Computed values

Q: What does HSE06 on r2SCAN geometries give for an O atom (bonded to 4 In; 3.11 Å from the defect) at an O vacancy (charge 0; the missing O was bonded to 2 In and 1 Zn; nearest metals In at 1.4 Å, In at 2.1 Å, Zn at 2.2 Å, In at 3.2 Å and Zn at 3.3 Å) in amorphous multicomponent oxide with In, Ga and Zn cations in a mole ratio of 5:1:3 (remark: such values missed their lab check; a learned potential made the glass)?
A: The ¹⁷O NMR quadrupolar coupling parameter C_Q is 2.52 MHz.

Q: What does DD-RSH-CAM give for an interstitial Ti atom in beta-Si3N4 in P6_3/m (remark: a lower state may be missing; less sure for a partly filled d or f shell; the carriers may be the host's own; a charge may not be stable; this method missed its lab check)?
A: The triple donor level (3+/2+) above E_v is 0.36 eV, the triple donor level (3+/2+) below E_c is 6.53 eV, the transition level (0/4-) above E_v is 6.32 eV and the transition level (0/4-) below E_c is 0.56 eV.